DFT results

crystal; space group; case; functional; remark; result
O_i at the SiO2/Al0.25Ga0.75N interface for both polarities of Al0.25Ga0.75N; -; 0.4 Å into the amorphous SiO2 from interface 2, the N face, (000-1), of Al0.25Ga0.75N against SiO2, bonded to 1 N + 1 Si at charge +1, bonded to 1 Al + 1 Ga + 1 Si at charge -2; HISS; "one site in one model; a metastable level in HSE06; not converged with the cell's size; the same calculation in HSE06 missed its lab check"; transition level above valence band of Al0.25Ga0.75N (-1/-2) 3.03 eV
C2H4 adsorbate on the Ti-terminated face of bare TiN(111); -; coverage 1.08 per nm², reacted: split into C2H2 (on Ti) and 2 × H (on Ti), 2 C-H bonds opened; RPBE; "the same calculation in r2SCAN+rVV10 missed its lab check; the slab's magnetism is unchecked; other products may be lower"; reactive adsorption energy from the gas (negative if exothermic) -3.82 eV
amorphous InGaZnO4 surface with OH at an areal density of 6.9 nm⁻²; -; "C atom (in C2H7GaNO; bonded to 3 H and N; one of 2 alike) of the adsorbed product of the step O-Ga(NMe2)2* + H2O → O-Ga(NMe2)(OH)* + HNMe2 (earlier: Ga(NMe2)3 monomer binds at O-H and loses NMe2 as HNMe2), surface concentration Γ = 0.86 nm⁻²"; r2SCAN on r2SCAN+rVV10 geometries; "one small patch, and a learned potential made the glass; the surface is metastable, as it has a lower form; the product may have lower forms"; "Bader charge of C (ground state) 0.30 e; Bader charge of C (with the core hole, counting its charge) -0.80 e; adsorbate's gain of Bader electrons with the core hole (which overstates the charge transfer) 0.16; range of the initial-state C 1s shifts over the like atoms (highest less lowest) 0.09 eV"
Pt at the coincidence interface of Mo(110) with TiN(001); -; substituting for Mo 3.3 Å from the interface plane, one solute atom per 0.84 nm², matched at 12:10 surface cells, rotated by 26.2°, TiN strained by -1.9% and -4.1%; DFT (r2SCAN); "not checked against measurements; an idealized interface, with no sites tried inside the TiN"; segregation energy from a substitutional site in bulk Mo (negative if bound) -0.78 eV
α-cristobalite SiO2(101) surface with a single-silanol density of 4.9 nm⁻²; -; "reaction O-Co(acac)2* + H2O → O-Co(OH)(acac)* + Hacac (co-reactant's ligand exchange; following O-H* + Co(acac)3 → O-Co(acac)2* + Hacac; the grafted Co is bonded to one O and one OH of the surface), in-plane supercell area 1.63 nm²"; r2SCAN+rVV10; a structure isn't fully relaxed; "length of the new Co-O bond in the product 1.82 Å; length of the new H-O bond in the product 0.99 Å"
C; Fd-3m; Re on C's site, net spin 2 μB at charge +1 and 1 μB at charge 0; hybrid DFT (HSE06); such values missed their lab check; "relaxation energy (charge +1, from the geometry of charge 0) 0.04 eV; Huang Rhys factor (charge +1, from the geometry of charge 0) 0.40; effective phonon energy (charge +1, along the +1/0 configuration coordinate) 90 meV; relaxation energy (charge 0, from the geometry of charge +1) 0.04 eV; Huang Rhys factor (charge 0, from the geometry of charge +1) 0.40; effective phonon energy (charge 0, along the +1/0 configuration coordinate) 91 meV"
bare (10-10) face of AlN; -; C atom (bonded to 2 H and C, and to Al of the surface) of intact adsorbed AlEt3, surface concentration Γ = 1.08 nm⁻²; r2SCAN on r2SCAN+rVV10 geometries; "partly dissociated, with a bond stretched by over 18%; at best metastable, as a reacted form is lower"; "Bader charge of C (ground state) -0.76 e; Bader charge of C (with the core hole, counting its charge) -1.37 e; adsorbate's gain of Bader electrons with the core hole (which overstates the charge transfer) 0.17"
amorphous In-Ga oxide (In:Ga = 1:1); -; "Ga atom (bonded to 4 O; 3.76 Å from the defect) at an O vacancy with one H 3.0 Å away (charge +1; as H on metal; the missing O was bonded to 2 In and 2 Ga; the metals nearest to the vacant site are In at 2.2 Å, Ga at 2.4 Å, Ga at 2.4 Å, In at 2.8 Å and Ga at 3.4 Å)"; LAK on r2SCAN geometries; "such values missed their lab check; a learned potential made the glass; the sign means little, as η is near 1"; quadrupole coupling C_Q of ⁷¹Ga 26.6 MHz